First-principles data

compound & system & functional & remark & C_Q (e²qQ/h) of ¹⁷O [MHz] \\
\hline
amorphous InGaZnO₄ generated with a cooling rate of 270 K/ps & O atom (bonded to 2 In and 1 Ga; to 2 In, 1 Ga and 1 Zn without the defect; 3.62 Å from the defect) at interstitial H (charge -1; as a hydroxyl; nearest metals Zn at 2.5 Å, Ga at 2.8 Å, In at 2.9 Å, Zn at 3.0 Å and Ga at 3.1 Å) & HSE06 on r²SCAN geometries & such values missed their lab check; a learned potential made the glass; metals trap two of the electrons, and in HSE06 such forms are almost never as stable as charge +1; includes a lasting rearrangement of the glass & -2.13 \\